La-doped tetragonal (P42/nmc) ZrO2 with La on 12.5% of cation sites and compensating vacancies on 3.12% of O sites, coherent with the (001) plane of the polar phase at -2% biaxial strain, in its own most stable orientation, one SQS supercell (Zr28La4O62)
functional: r²SCAN+rVV10
remark: the tetragonal cell is distorted, and is tetragonal only on average
mean Born effective charge on La atoms: 4.26 e
mean Born effective charge on Zr atoms: 5.41 e
mean Born effective charge on O atoms: -2.72 e

a-InGaO (In:Ga = 1:5), H atom (neighbours Ga at 1.66 Å (which has 4 O), Ga at 1.77 Å (4 O); nearest O at 2.62 and 2.66 Å) at an O vacancy holding one H (charge 0; as H on metal; the missing O was bonded to 3 Ga; nearest metals Ga at 1.8 Å, Ga at 1.8 Å, Ga at 2.4 Å, Ga at 3.4 Å and Ga at 3.5 Å)
functional: HSE06 on r²SCAN geometries
remark: a learned potential made the glass; this form is never the stable one in HSE06
s-like net spin within the atom's PAW radius: 0.001 electrons

rhombohedral (R3m) InGaZnO4 in which 6.25% of the In is replaced by Hf ([Hf] = 7.7×10²⁰ cm⁻³), crystal with Ga and Zn in separate layers, periodic array of neutral dopants, at the undoped r2SCAN lattice, site symmetry 3m, no spin-orbit coupling
functional: LAK on r²SCAN geometries
remark: not checked against measurements; another form is close in energy, and other methods may prefer it
Fermi level position above the CBM: 0.950 eV

the gas-phase reaction SiCl3(CH2CH2CH3) + Si(NH2)(OSiH3)3 → Si(OSiH3)3(NHSiCl2(CH2CH2CH3)) + HCl, second reactant: a molecular model of an amino group on oxide; surface modeled: silicon oxynitride
functional: ωB97M-V//ωB97X-D3(BJ)
Eckart tunnelling factor κ at 100 °C for the highest TS: 1
Eckart tunnelling factor κ at 200 °C for the highest TS: 1
Eckart tunnelling factor κ at 300 °C for the highest TS: 1
Eckart tunnelling factor κ at 400 °C for the highest TS: 1

N substituting for S in free-standing monolayer 1T-HfS2
functional: HSE06
remark: such sites, shapes and spins missed their lab check
M_tot (spin only, q = +1): 0.0 Bohr magnetons
N–S bond length to the nearest neighbor (q = +1): 1.83 Å
Bader charge on N (q = +1): -1.43 e
M_tot (spin only, q = -1): 0.0 Bohr magnetons
N–Hf bond length to the nearest neighbor (q = -1): 2.04 Å
Bader charge on N (q = -1): -1.66 e

amorphous InGaZnO4, Zn atom (neighbours O at 1.88, 1.90 and 2.02 Å; H at 1.73 Å; nearest metal Zn at 2.71 Å; 1.73 Å from the defect) at interstitial H (charge 0; as H on metal; nearest metals Zn at 1.7 Å, Zn at 1.7 Å, Ga at 3.1 Å, Ga at 3.2 Å and Zn at 3.4 Å)
functional: LAK on r²SCAN geometries
remark: a learned potential made the glass; the structure isn't a minimum in HSE06; this form is never the stable one in HSE06
s-like net spin within the atom's PAW radius: -0.008 electrons
np↑ − np↓ within the atomic PAW sphere: 0.010 electrons
nd↑ − nd↓ in the atom's PAW sphere: 0.058 electrons

H substituting for O in amorphous HfO2 sandwiched between Pt(111) electrodes, 1.9 Å from the outermost atomic plane of the electrode at interface 1, coordinated by 2 Hf and 1 Pt, 9.9×10¹³ cm⁻²
functional: PBEsol
remark: one site in one model; the defect moves or rebonds away from this site
Bader charge transfer from defect to electrode, in electrons gained by the electrode: 1.30
Q_Bader(H): 0.54 e

Ir(MeCp) adsorbed on Ir(211)
functional: optB88-vdW//rev-vdW-DF2
remark: the same calculation in rev-vdW-DF2 missed its lab check
formation energy w.r.t. Ir(s) + CH4(g) + H2(g): 4.11 eV